Simulation summary

With harmonic transition-state theory on r²SCAN+rVV10//rev-vdW-DF2, we obtain for the dissociation of adsorbed CCHCHCHCCHC into adsorbed CCHCCHCHCC and H on Ru(10-11) (remark: the same calculation in rev-vdW-DF2 missed its lab check on barriers) a log10 of the forward rate constant in s⁻¹ at 200 °C of 5.4, a log10 of the forward rate constant in s⁻¹ at 300 °C of 6.8, a log10 of the forward rate constant in s⁻¹ at 400 °C of 7.8 and a log10 of the reverse rate constant in s⁻¹ at 300 °C, per site at unit coverages of 6.0.

With harmonic transition-state theory on r²SCAN+rVV10//rev-vdW-DF2, we obtain for Mo(N(CH3)2)2* → Mo(N(CH3)2)* + N(CH3)2* on the Mo(111) surface (remark: the same calculation in rev-vdW-DF2 missed its lab check on barriers) a log10 of the forward rate constant in s⁻¹ at 200 °C of 8.2, a log10 of the forward rate constant in s⁻¹ at 300 °C of 9.1, a log10 of the forward rate constant in s⁻¹ at 400 °C of 9.8 and a log10 of the reverse rate constant in s⁻¹ at 300 °C, per site at unit coverages of 8.5.